| compound | space group | theory | K0 [GPa] |
|---|---|---|---|
| cubic Sr4BrCl7 | P-43m | PET-OMAD-S (machine-learned potential) | 37 |
| tetragonal Hf4ZnP | I422 | SevenNet-0 (machine-learned potential) | 142 |
| tetragonal Ga2AlPAs2 | I-4m2 | PET-OMAD-S (machine-learned potential) | 69 |
| rhombohedral NaMoO2 | R-3m | DFT-PBEsol | 168 |
| RhCo3Al4 | P4/mmm | DFT-PBEsol | 198 |
| rhombohedral InGa4Al2Sb7 | R3m | DFT-PBEsol | 50 |
| orthorhombic ScBa2TaO6 | Amm2 | DFT-PBEsol | 142 |
| triclinic KBiIn2I5Cl | P1 | PET-MAD-S 1.6 (machine-learned potential) | 10 |
| rhombohedral ZnSc2O | R3m | MACE-MPA-0 (machine-learned potential) | 113 |
| tetragonal Mg2AuAg | P4/mmm | DFT-PBEsol | 83 |
| tetragonal RuAl2 | I4/mmm | DFT (r2SCAN) | 185 |
| orthorhombic Sn3SiO8 | Cmmm | PET-OMAD-S (machine-learned potential) | 207 |
| hexagonal CaNiAg4 | P-6m2 | SevenNet-0 (machine-learned potential) | 77 |
| monoclinic SrGeP2O8 | C2/m | DFT-PBEsol | 82 |
| trigonal ReSSe | P-3m1 | rVV10 | 50 |
| cubic Ca8CoPt | Fm-3m | DFT-PBEsol | 29 |